Simulation summary

Formula, Symmetry, System, Method, Remark, Surface energy [J/m²], lab value
Hf2Zr2CN3, No. 166, (01-15)-oriented surface, r2SCAN meta-GGA, -, 2.02, -
Mn2Al2O7, P2/m, (001) surface, r2SCAN meta-GGA, may be polar, 1.35, -
cobalt rhodium silicide (CoRhSi), No. 62, (210)-oriented surface, r2SCAN meta-GGA, -, 1.91, -
strontium silver selenide (SrAg2Se2), No. 141, (103)-oriented surface, r2SCAN meta-GGA, -, 0.44, -
intermetallic Li4Pm2TlAl, No. 166, (01-15)-oriented surface, r2SCAN meta-GGA, -, 1.00, -
B4C, Cm, (111) surface, r2SCAN meta-GGA, may be polar, 3.23, -
sodium copper antimonide (Na2CuSb), No. 63, (310)-oriented surface, r2SCAN meta-GGA, perhaps lowered by a distortion, 0.49, -
titanium chromium iron nitride (Ti6CrFe5N2), No. 166, (11-20)-oriented surface, r2SCAN meta-GGA, -, 2.51, -
sodium molybdenum oxide (NaMoO2), No. 166, (10-17)-oriented surface, r2SCAN meta-GGA, -, 0.18, -
NaCaY2Mn2Zr2O12, Cc, (001) surface, r2SCAN meta-GGA, may be polar, 1.30, -
K3NaAg4(NO3)4F4, No. 6, (011)-oriented surface, r2SCAN meta-GGA, -, 0.27, -
moissanite-6H (silicon carbide), -, (20-23)-oriented surface, r2SCAN meta-GGA, may be polar, 3.57, SiC (phase not stated): mean surface energy = 2.8 J/m² (ceramic)